Simulation summary

With DFT-PBEsol, we obtain for Ba4MgS5 (R-3m) (remark: without LO-TO splitting) an ω_max(Γ) of 286 cm⁻¹.